Simulation summary

| Compound | System | Functional | Remark | Result |
|---|---|---|---|---|
| interstitial O at the asymmetric 70° grain boundary (10 -6 -4 1)/(8 -6 -2 -9) in hcp Ru | site ranked 3 of 137 from the most stable by a learned potential, 0.99 solute atoms per nm² | r2SCAN + Landauer transport | this method missed its lab check on pure metals' clean boundaries | increase in resistance-area product over the clean boundary 0.010 fΩ m²; specific resistance 0.770 fΩ m²; average electron reflection coefficient, incident from the (10 -6 -4 1) grain 51.9 %; average electron reflection coefficient, incident from the (8 -6 -2 -9) grain 57.7 %; Landauer conductance divided by cross-sectional area 0.7126 ×10¹⁵ S/m² |
| Σ17 (530) symmetric tilt GB about [001] in CsCl-type IrAl | - | DFT-PBEsol | not checked against measurements | W_sep 3.36 J m-2 |